Computed values

Compound & System & Functional & Remark & Segregation energy from the same sort of site in bulk NiAl (negative if bound) at the most stable site [eV] \\
\hline
Al-site P in the Σ5 (310)/[001] symmetric tilt GB of NiAl with the CsCl structure & 1.29 solutes per nm² of boundary & RPBE & not checked against measurements & -0.77 \\